DFT results

| Compound | Space group | Theory | Average volume per atom [Å³/atom] |
|---|---|---|---|
| LiC32O4N2H33 | P1 | r2SCAN+D4 | 8.5 |
| NiRhCu2ZnAl3 | R3m | HSEsol | 12.5 |